Computed values

[r2SCAN] Pd₆Zn₇ (space group Immm): magnetic moment per atom = 0.00 μB per atom
[r2SCAN] BBe₂GaO₅ (space group Imma): magnetic moment per atom = 0.00 μB per atom
[PBE0] La₂MgO₄ (space group Cmce): magnetic moment per atom = 0.00 μB per atom
[r²SCAN+rVV10] HfO₄SSb₂ (space group P4/mmm): magnetic moment per atom = 0.00 μB per atom